Simulation summary

Calculations on a sheet of Pd1 S2 with WC yield an electron affinity χ of 4.31 eV.
With optB88-vdW, we obtain for a sheet of Ge5 Pb3 S3 Se5 (remark: doubtful) an electron affinity χ of 4.38 eV.
Calculations on a sheet of Se2 Sn1 with DFT-PBEsol yield an electron affinity χ of 5.23 eV.
Calculations on a sheet of InS (+1.5% uniaxial strain in its plane, at right angles to a shortest lattice vector, other dimensions held) with HSE06@PBE yield an electron affinity χ of 4.54 eV.
With DFT (LDA), we obtain for a sheet of CrSBr an electron affinity χ of 5.30 eV.
Calculations on a sheet of B1 N1 (uniaxial strain εxx = -2.4%, x ∥ shortest lattice vector) with DFT-PBE yield an electron affinity χ of 1.20 eV.
With DFT-PBE, we obtain for a sheet of S2 W1 (isotropic in-plane strain of +2%) an electron affinity χ of 4.22 eV.
With DFT-r2SCAN, we obtain for a sheet of SbI3 an electron affinity χ of 3.92 eV.
With HSE06@PBE, we obtain for a sheet of C5 Si3 (isotropic in-plane strain of +0.8%) (remark: doubtful) an electron affinity χ of 3.75 eV.
With PBE+D3, we obtain for a sheet of Ga2 In4 S1 Se5 (isotropic in-plane strain of -1.5%) (remark: doubtful) an electron affinity χ of 3.78 eV.
Calculations on a sheet of Ge2 S5 Sb1 Sc1 with DFT-HSE06 (remark: doubtful) yield an electron affinity χ of 4.26 eV.
With PBE+D3(BJ), we obtain for a sheet of AsI3 (+2% biaxial strain in its plane) an electron affinity χ of 4.05 eV.